Simulation summary

VMo2 (I4/mmm), neutral H interstitial, 27-atom cell, Mo-rich; r2SCAN; E_form: 0.12 eV
RbInBiH (R3m), neutral H vacancy, 32-atom cell, from the pure elements; N12 (remark: doubtful: it includes the strain energy of another functional's geometry); E_form: 0.34 eV
Y8Si5As (I-4, tetragonal), neutral Y monovacancy (site 1 of 2), 28-atom cell, μi = μi(pure element); PBEsol; E_form: 3.06 eV
Ag7Al (P-1, triclinic), neutral interstitial H atom, 24-atom supercell, Ag-rich conditions; r2SCAN+D3(BJ); E_form: 0.78 eV
Lu2GeSiO7 (Cm, monoclinic), neutral interstitial Cu atom, 33-atom cell, μi = μi(pure element); BEEF-vdW (remark: doubtful: it includes the strain energy of another functional's geometry); E_form: 4.05 eV
Sr2LaRh (Cm, monoclinic), neutral native Rh interstitial, 36-atom cell, μi = μi(pure element); PET-OMAD-S (machine-learned potential); E_form: -1.13 eV
PdAu14In (Amm2, orthorhombic), neutral Pd-on-Au antisite defect (site 3 of 7), 32-atom cell, μi = μi(pure element); optPBE-vdW (remark: doubtful: it includes the strain energy of another functional's geometry); E_form: -0.38 eV
Zr3S (P1, triclinic), neutral interstitial Ar atom, 32-atom supercell, S-rich conditions; MACE-MPA-0 (machine-learned potential); E_form: 1.00 eV
Hf3Zr2C3N2 (P1, triclinic), neutral Hf monovacancy (site 3 of 3), 30-atom cell, μi = μi(pure element); PBEsol; E_form: 8.64 eV
In2Ga3P3As2 (R3m, rhombohedral), neutral Ga monovacancy (site 3 of 3), 40-atom cell, μi = μi(pure element); PBEsol (remark: doubtful); E_form: 3.83 eV
LaZn2GaGe (P4/nmm), neutral Ge vacancy, 40-atom cell, from the pure elements; r2SCAN; E_form: 1.71 eV
Ru2CoAl3 (P4/nmm, tetragonal), neutral Ru-on-Al antisite defect (8-fold site), 24-atom cell, μi = μi(pure element); GAM (remark: doubtful: it includes the strain energy of another functional's geometry); E_form: 2.06 eV